First-principles data

amorphous phase of In-Ga-Zn-O with 1:1:2 cation stoichiometry, Zn atom (bonded to 4 O; 2.72 Å from the defect) at interstitial H (charge -1; as H on metal; nearest metals Ga at 1.6 Å, Zn at 2.1 Å, Ga at 2.6 Å, Zn at 2.7 Å and Ga at 3.1 Å) | DFT-r2SCAN (remark: such values missed their lab check; a learned potential made the glass; usually not the lowest form at this charge) | QCC C_Q for Zn-67 23.6 MHz | η$_{Q}$ 0.28
amorphous phase of In-Ga-Zn-O with 4:2:3 cation stoichiometry, Zn atom (bonded to 4 O at 1.87 to 2.03 Å), quenched structure 3, no defects | r²SCAN with semicore states (remark: such values missed their lab check; a learned potential made the glass) | QCC C_Q for Zn-67 -18.0 MHz
amorphous InGaZnO4, Zn atom (bonded to 4 O; 3.95 Å from the defect) at an O vacancy holding one H (charge +1; as H on metal; the missing O was bonded to 2 Ga and 1 Zn; nearest metals Zn at 2.2 Å, Ga at 2.2 Å, Ga at 2.4 Å, Zn at 2.8 Å and Ga at 3.2 Å) | LAK on r²SCAN geometries (remark: such values missed their lab check; a learned potential made the glass) | QCC C_Q for Zn-67 -24.0 MHz
amorphous indium zinc oxide with an atomic In:Zn ratio of 1:3, Zn atom (bonded to 4 O; 2.59 Å from the defect) at interstitial H (charge -1; as H on metal; nearest metals Zn at 1.7 Å, In at 1.9 Å, Zn at 2.6 Å, Zn at 2.8 Å and Zn at 3.2 Å) | DFT-r2SCAN (remark: such values missed their lab check; a learned potential made the glass; usually not the lowest form at this charge) | QCC C_Q for Zn-67 18.5 MHz | η$_{Q}$ 0.32
amorphous phase of In-Ga-Zn-O with 2:1:3 cation stoichiometry, Zn atom (bonded to 4 O at 1.92 to 1.98 Å), quenched structure 2, no defects | HSE06 on r²SCAN geometries (remark: such values missed their lab check; a learned potential made the glass) | QCC C_Q for Zn-67 -11.7 MHz
amorphous indium zinc oxide with an atomic In:Zn ratio of 1:5, Zn atom (bonded to 5 O; 2.63 Å from the defect) at interstitial H (charge -1; as H on metal; nearest metals Zn at 1.6 Å, Zn at 1.7 Å, Zn at 2.4 Å, Zn at 2.6 Å and Zn at 3.1 Å) | DFT-r2SCAN (remark: such values missed their lab check; a learned potential made the glass; usually not the lowest form at this charge) | QCC C_Q for Zn-67 25.5 MHz | η$_{Q}$ 0.47
amorphous indium zinc oxide with an atomic In:Zn ratio of 1:2, Zn atom (bonded to 4 O; 2.54 Å from the defect) at an O vacancy (charge +2; the missing O was bonded to 1 In and 3 Zn; nearest metals In at 2.3 Å, Zn at 2.4 Å, Zn at 2.5 Å, Zn at 2.7 Å and Zn at 3.3 Å) | LAK on r²SCAN geometries (remark: such values missed their lab check; a learned potential made the glass) | QCC C_Q for Zn-67 32.4 MHz
amorphous phase of In-Ga-Zn-O with 1:1:4 cation stoichiometry, Zn atom (bonded to 4 O; 3.08 Å from the defect) at interstitial H (charge -1; as H on metal; nearest metals Zn at 1.7 Å, In at 2.0 Å, Zn at 2.4 Å, Zn at 3.1 Å and Ga at 3.3 Å) | LAK on r²SCAN geometries (remark: such values missed their lab check; a learned potential made the glass; usually not the lowest form at this charge) | QCC C_Q for Zn-67 -10.8 MHz
amorphous phase of In-Ga-Zn-O with 1:3:2 cation stoichiometry, Zn atom (bonded to 4 O; 3.65 Å from the defect) at an O vacancy holding one H (charge -1; as H on metal; the missing O was bonded to 3 Ga; nearest metals Ga at 1.6 Å, Ga at 1.8 Å, Ga at 2.1 Å, Ga at 3.4 Å and Ga at 3.6 Å) | HSE06 on r²SCAN geometries (remark: such values missed their lab check; a learned potential made the glass; metals trap two of the electrons, and in HSE06 such forms are almost never as stable as charge +1) | QCC C_Q for Zn-67 19.7 MHz
amorphous In-Ga-Zn oxide (In:Ga:Zn = 3:1:1), Zn atom (neighbours O at 2.00, 2.03 and 2.04 Å; H at 1.70 Å; nearest metal Zn at 3.08 Å; 1.7 Å from the defect) at an O vacancy holding two H (charge 0; as two H on metals; the missing O was bonded to 1 In and 3 Zn; nearest metals Zn at 1.9 Å, Zn at 2.1 Å, In at 2.1 Å, Zn at 2.8 Å and Zn at 3.3 Å) | LAK on r²SCAN geometries (remark: such values missed their lab check; a learned potential made the glass) | QCC C_Q for Zn-67 -14.6 MHz | η$_{Q}$ 0.53
amorphous phase of In-Ga-Zn-O with 5:1:6 cation stoichiometry, Zn atom (bonded to 4 O at 1.96 to 2.02 Å), quenched structure 3, no defects | HSE06 on r²SCAN geometries (remark: such values missed their lab check; a learned potential made the glass; the sign means little, as η is near 1) | QCC C_Q for Zn-67 14.8 MHz
amorphous phase of In-Ga-Zn-O with 1:2:1 cation stoichiometry, Zn atom (bonded to 5 O; 3.56 Å from the defect) at an O vacancy (charge 0; the missing O was bonded to 1 In, 2 Ga and 1 Zn; nearest metals Ga at 1.6 Å, In at 1.7 Å, Ga at 2.1 Å, Zn at 2.5 Å and Zn at 3.6 Å) | LAK on r²SCAN geometries (remark: such values missed their lab check; a learned potential made the glass) | QCC C_Q for Zn-67 -28.2 MHz
amorphous gallium zinc oxide with an atomic Ga:Zn ratio of 1:2, Zn atom (bonded to 4 O; 2.91 Å from the defect) at an O vacancy holding one H (charge -1; as H on metal; the missing O was bonded to 2 Ga and 2 Zn; nearest metals Ga at 1.8 Å, Zn at 2.6 Å, Zn at 2.8 Å, Zn at 3.3 Å and Zn at 3.4 Å) | DFT-r2SCAN (remark: such values missed their lab check; a learned potential made the glass; metals trap two of the electrons, and in HSE06 such forms are almost never as stable as charge +1; includes a lasting rearrangement of the glass) | QCC C_Q for Zn-67 22.2 MHz | η$_{Q}$ 0.55
amorphous phase of In-Ga-Zn-O with 3:1:2 cation stoichiometry, Zn atom (bonded to 4 O; 3.97 Å from the defect) at interstitial H (charge -1; as a hydroxyl; nearest metals Zn at 2.2 Å, In at 2.5 Å, In at 2.7 Å, Ga at 3.3 Å and Ga at 3.3 Å) | HSE06 on r²SCAN geometries (remark: such values missed their lab check; a learned potential made the glass; the structure isn't a minimum in HSE06; it may ionize in a larger cell; metals trap two of the electrons, and in HSE06 such forms are almost never as stable as charge +1; includes a lasting rearrangement of the glass) | QCC C_Q for Zn-67 23.0 MHz